First-principles data

[r²SCAN+rVV10] Sr2RhIr (Cm): Fermi-level density of states g(EF) in the presence of SOC = 0.77 per eV per atom
[r²SCAN+rVV10] In5I5Br (C2/m): Fermi-level density of states g(EF) in the presence of SOC = 0.26 per eV per atom